Crystal  System  Functional  Remark  Enthalpy of mixing from the two-dimensional end members AsN and SbN of the same structure type [meV atom⁻¹]
SbAs3N4  sheet  HSE06  doubtful: it includes the strain energy of another functional's geometry  9.093